PBE+D3(BJ) gives Cd₂SnZnO₄ in Amm2 a mean atomic volume of 13.9 Å³/atom.